DFT results

a tetragonal Nb4O5(100)/orthorhombic BaTiO3(010) Schottky contact was studied in r2SCAN+rVV10 with HSE06 band edges (remark: this method failed a lab check: a barrier's change between two metals on one substrate), where its n-type SBH equals 0.14 eV and its p-type SBH equals 3.37 eV.